First-principles data

Within r2SCAN meta-GGA, the C interstitial at the 61.9° Σ17 (1 5̄ 5)/(7̄ 1̄ 1) asymmetric GB of CaF2-type CoSi₂ (MLIP stability rank 76/107 (rank 1 most stable), solute coverage 0.99 atoms/nm²) (remark: not checked against measurements; may depend on the cell's size) is found to have an E_seg (vs. most stable site in bulk CoSi₂, negative = bound) of 1.31 eV.